First-principles data

formula & space group & method & remark & alloy formation enthalpy from the P21/c parent compounds LiBO$_2$ and NaBO$_2$ [meV/atom] \\
\hline
NaLiB2O4 & Pc & GGA-PBEsol & doubtful: the cell and its end members may not have kept one structure & 26.34 \\